{"formula": "KICl2", "sg": "P63/mmc, #194", "xc": "r²SCAN", "magnetic moment [μB/atom]": 0.00}
{"formula": "ZnSnS2", "sg": "Pbcn, #60", "xc": "r²SCAN", "magnetic moment [μB/atom]": 0.00}